{"formula": "O_i near the o-Hf0.5Zr0.5O2(100)/a-Al2O3 interface", "case": "0.6 Å into the orthorhombic Hf0.5Zr0.5O2 from interface 1, bonded to 1 Hf + 1 O + 1 Zr at charge 0, bonded to 2 Al + 1 Hf + 1 Zr at charge -2", "xc": "HISS", "remark": "one site in one model; the defect moves or rebonds away from this site; its depth differs with its charge; the same calculation in HSE06 missed its lab check", "E_t − E_V (0/-2, o-Hf0.5Zr0.5O2) [eV]": 3.15}